Computed values

| Compound | Case | Method | Net Bader charge on the adsorbate [e] | Work function change on adsorption [eV] | Highest harmonic wavenumber of the adsorbate [cm-1] |
|---|---|---|---|---|---|
| CH2CH2I adsorbed on Ru(0001) already carrying 9.8 O adatoms per square nanometre | supercell area of 1.02 nm² | rev-vdW-DF2 | 0.13 | -0.96 | 3056 |